{"formula": "Sm2Co6NiSi4", "sg": "R-3m", "xc": "DFT-PBE", "unit cell dimension a [Å]": 3.834, "unit cell dimension c [Å]": 49.44}
{"formula": "CdI2-type hafnium diselenide", "xc": "DFT (LDA)", "softest optical mode frequency at q = 0 (negative if unstable) [cm⁻¹]": 100.3}
{"formula": "SnCdLu", "sg": "F4̄3m, #216", "xc": "optB88-vdW", "volume [Å^3/atom]": 27.1}
{"formula": "CrVS₄", "sg": "P6̄m2, #187", "case": "lattice fixed to that of MoCrS₄", "xc": "rVV10", "mean distance to the closest neighbouring atom [Å]": 2.350, "average of the 6 shortest interatomic distances from the V site [Å]": 2.366}
{"formula": "PIrO₃", "sg": "P4mm, #99", "case": "external pressure of 5 GPa", "xc": "DFT-PBE", "density of electronic states g(E) within roughly 0.2 eV on either side of the Fermi level [states/eV per atom]": 0.505}
{"formula": "AlZnPdLu", "sg": "F4̄3m, #216", "xc": "PW91", "B_0 [GPa]": 108}
{"formula": "Ca₂K₂AsSb", "sg": "P4mm, #99", "xc": "PET-OMAD-S (machine-learned potential)", "remark": "without LO-TO splitting", "highest-frequency Γ mode without LO–TO splitting [cm⁻¹]": 214}
{"formula": "In", "sg": "I4/mmm", "xc": "DFT-PBEsol", "remark": "doubtful", "mean distance to the closest neighbouring atom [Å]": 3.221, "average of the 6 shortest interatomic distances from the In site [Å]": 3.250}
{"formula": "GdGaBi2", "sg": "I-42d", "xc": "PBE+U", "net magnetic moment μ [μB/atom]": 0.00}
{"formula": "Ga₃As₂Sb", "sg": "P3m1, #156", "xc": "DFT-PBE", "unit cell dimension a [Å]": 4.181, "unit cell dimension c [Å]": 20.48, "mass per unit volume [g cm⁻³]": 5.150, "mean distance to the closest neighbouring atom [Å]": 2.518, "minimum distance from Sb to its nearest neighbors [Å]": 2.613, "maximum first-shell Sb–neighbour separation r_max [Å]": 2.687}
{"formula": "Hg₄CdMgO₆", "sg": "P3m1, #156", "xc": "DFT-PBE", "remark": "doubtful: it includes the strain energy of another functional's geometry", "formation enthalpy [eV atom⁻¹]": -0.70}
{"formula": "YGa3", "sg": "Pm-3m", "xc": "DFT-PBEsol", "remark": "doubtful", "average electron speed at the Fermi level [10⁵ m/s]": 7.698}
{"formula": "TiPdSi4", "sg": "Amm2", "case": "on the lattice of TiNiSi4", "xc": "DFT-PBEsol", "density of electronic states g(E) within roughly 0.2 eV on either side of the Fermi level [states/eV per atom]": 0.559}
{"formula": "alpha-tungsten disilicide", "case": "-2% biaxial strain parallel to (001)", "xc": "DFT-PBE", "relative change in the (001) interplanar spacing [%]": 0.771}
{"formula": "Sn₄Ge₂Se₃Te₃", "sg": "P2/m, #10", "xc": "DFT-PBEsol", "formation enthalpy [eV atom⁻¹]": -0.26}
{"formula": "AgLuS₂", "sg": "I4₁/amd, #141", "case": "+0.8% biaxial strain parallel to (100)", "xc": "HSE06@PBE", "calculated smallest direct gap [eV]": 3.546}